Calculated properties

## rutile SnO2 (#136), Mn_Sn, charge +1, spin 2, about C2v symmetry, nucleus: Sn with 6 O at 2.02 to 2.25 Å, 3.94 Å from the atom with the most spin, mean of 2 alike
DD-PBE0 on HSE06 geometries results
remark: the isotropic part lacks core polarization
isotropic ¹¹⁹Sn hyperfine coupling constant A_iso: 21.0 MHz
¹¹⁹Sn dipolar hyperfine coupling T (A∥ = a_iso + 2T): 0.96 MHz